Computed values

Q: What does r2SCAN give for N_S (3-fold site) in Ba2LaCu5S6 in C2/m (1 out of 12)?
A: The energy of substitution is 3.06 eV.